Simulation summary

Task: estimate the PBEsol result for orthorhombic vanadium antimonide V3Sb [Cmcm].
Answer: ΘD (elastic) 348.5 K

Q: What does r2SCAN give for CoPtRh3Al3 [P4mm]?
A: The incompressibility is 217 GPa.